Computed values

According to HSE06, Ga_Si–N_O in α-quartz silicon(IV) oxide (P3221, No. 154) (charge -1, spin 1/2, about C1 symmetry, nucleus: O with 2 Si at 1.61 to 1.63 Å, 2.68 Å from the atom with the most spin) has a local p-channel spin population (PAW-sphere projection) of 0.028 electrons.
At the HSE06 level, B on Si's site next to C on Si's site in β-Si3N4 (P63/m) (charge +1, spin 1, about Cs symmetry, nucleus: N with 1 B at 1.61 Å and 1 Si at 1.81 Å, with the most spin) shows a local p-channel spin population (PAW-sphere projection) of 1.055 electrons.
At the HSE06 level, a N_Al center in wurtzite aluminium nitride (P63mc, No. 186) (charge -1, spin 1/2, about Cs symmetry, nucleus: N with 2 N at 1.45 Å, part of the defect and with the most spin) shows a local p-channel spin population (PAW-sphere projection) of 0.463 electrons.
According to HSE06, Au on Zn's site in wurtzite ZnO (P63mc) (charge 0, spin 1/2, about Cs symmetry, nucleus: O with 3 Zn at 1.97 to 1.98 Å and 1 Au at 2.25 Å, 2.25 Å from the atom with the most spin) has a local p-channel spin population (PAW-sphere projection) of 0.195 electrons.
According to HSE06, a C_i center in m-zirconium(IV) oxide (charge +3, spin 1/2, about C1 symmetry, nucleus: O with 1 C at 1.35 Å and 3 Zr at 2.25 to 2.43 Å, 1.35 Å from the atom with the most spin) (remark: this charge is never the stable one) has a local p-channel spin population (PAW-sphere projection) of 0.066 electrons.
According to HSE06, a Mn_Hf center in monoclinic hafnium(IV) oxide (charge -1, spin 2, about C1 symmetry, nucleus: O with 1 Mn at 1.93 Å and 2 Hf at 2.04 to 2.05 Å, 1.93 Å from the atom with the most spin) has a local p-channel spin population (PAW-sphere projection) of -0.030 electrons.
At the HSE06 level, Si_Ga–O_i in beta-gallium sesquioxide (C2/m, No. 12) (charge 0, spin 1/2, on the Ga site with 4 O at a mean 1.84 Å, about C1 symmetry, nucleus: O with 3 Ga at 1.84 to 1.93 Å, 2.18 Å from the atom with the most spin) (remark: this charge is never the stable one) shows a local p-channel spin population (PAW-sphere projection) of 0.095 electrons.
At the HSE06 level, C_Al–O_i in alpha-aluminum(III) oxide (R-3c, No. 167) (charge +2, spin 1/2, about C1 symmetry, nucleus: O with 3 Al at 1.86 to 1.93 Å and 1 O at 2.08 Å, with the most spin) shows a local p-channel spin population (PAW-sphere projection) of 0.641 electrons.
According to HSE06, Ga_Zn–N_O in indium gallium zinc oxide (P2/m, No. 10) (Ga and Zn ordered in rows, charge +1, spin 1/2, on the O site with 2 Ga and 2 Zn at a mean 2.03 Å, about Cs symmetry, nucleus: O with 2 Ga at 1.91 Å and 1 Zn at 2.02 Å, 2.88 Å from the atom with the most spin) has a local p-channel spin population (PAW-sphere projection) of 0.017 electrons.
At the HSE06 level, V_Mg–V_O in periclase (magnesium monoxide) (charge -1, spin 1/2, about C4v symmetry, nucleus: O with 6 Mg at 2.09 to 2.13 Å, 3.66 Å from the atom with the most spin, mean of 4 alike) shows a local p-channel spin population (PAW-sphere projection) of 0.012 electrons.
At the HSE06 level, a F_O center in hexagonal germanium(IV) oxide (charge 0, spin 1/2, about C1 symmetry, nucleus: O with 2 Ge at 1.73 to 1.78 Å, 1.78 Å from the atom with the most spin) (remark: this charge is never the stable one) shows a local p-channel spin population (PAW-sphere projection) of 0.064 electrons.
According to HSE06, a Ga_Ti center in rutile titanium(IV) oxide (charge +1, spin 1, about Cs symmetry, nucleus: O with 1 Ga at 2.02 Å and 2 Ti at 2.12 to 2.13 Å, with the most spin, mean of 2 alike) has a local p-channel spin population (PAW-sphere projection) of 0.704 electrons.
According to HSE06, a Cu_Si center in sinoite (disilicon dinitride oxide) (charge -2, spin 1/2, about C1 symmetry, nucleus: N with 2 Si at 1.65 Å and 1 Cu at 1.89 Å, 1.89 Å from the atom with the most spin) has a local p-channel spin population (PAW-sphere projection) of 0.043 electrons.
At the HSE06 level, a vacancy of O next to a vacancy of Si in HfSiO4 (I41/amd) (charge -1, spin 1/2, about C1 symmetry, nucleus: O with 2 Hf at 2.05 to 2.13 Å and 1 O at 2.22 Å, with the most spin) (remark: this charge is never the stable one) shows a local p-channel spin population (PAW-sphere projection) of 0.704 electrons.